First-principles data

tetragonal YBaS₂F (P4/mmm); GLLB-SC; mh* (harmonic average over directions) 0.672 m_e